DFT results

Within DFT (PBEsol), tetragonal GaAsS4 in No. 82 is found to have a total (electronic + ionic) dielectric constant of 9.8.